First-principles data

Cu₂O(100) with 5.6 bridging OH per 100 Å² (model for the native oxide on copper), bis(ethylcyclopentadienyl)ruthenium adsorbed on a full inhibitor layer of butanethiol (bound by BuSH + OH* → C4H9S* + H2O; 5.6 per nm²), less one molecule per cell,, 1.43 nm² cell; HSE06-D3(BJ)//r2SCAN+rVV10 (remark: not checked against measurements); adsorption energy for molecular (undissociated) adsorption, negative if favorable -0.67 eV
a-Si₃N₄ with 4.3 NH₂/nm² and 4.3 NH/nm², RuO4 adsorbed on a full inhibitor layer of hexafluoroacetylacetone (enol) (bound by Hhfac + NH2* → C5HO2F6* + NH3; 1.7 per nm²), less one molecule per cell,, 1.16 nm² cell; HSE06-D3(BJ)//r2SCAN+rVV10 (remark: not checked against measurements; one patch of a glass that a learned potential made; the slab has a lower form); adsorption energy for molecular (undissociated) adsorption, negative if favorable -0.65 eV
bare Co(0001) surface, HfCl4 adsorbed on a full inhibitor layer of acetic acid (bound by AcOH → C2H3O2* + ½ H2; 6.8 per nm²), 1.47 nm² cell; rev-vdW-DF2//r2SCAN+rVV10 (remark: not checked against measurements); adsorption energy for molecular (undissociated) adsorption, negative if favorable -0.29 eV
bare Ru(0001), MoCl5 adsorbed on a full inhibitor layer of trimethoxy(propyl)silane (bound by Si(nPr)(OMe)3 → SiC6H15O3* + ½ H2; 1.9 per nm²), 1.57 nm² cell; r2SCAN+rVV10 (remark: not checked against measurements; the inhibitors move aside, over an unknown barrier); adsorption energy for molecular (undissociated) adsorption, negative if favorable -4.59 eV